Calculated properties

We ran LAK on r²SCAN geometries on an O atom (bonded to 1 In, 1 Ga and 1 Zn; to 2 In, 1 Ga and 1 Zn without the defect; 3.74 Å from the defect) at interstitial H (charge -1; as H on metal; nearest metals In at 1.9 Å, In at 2.1 Å, Ga at 3.1 Å, Ga at 3.1 Å and Zn at 3.4 Å) in InGaZnO4 in a low-density amorphous state at 5.24 g/cm³ (remark: such values missed their lab check; a learned potential made the glass; usually not the lowest form at this charge) and found that its ¹⁷O quadrupolar coupling constant C_Q is -2.58 MHz.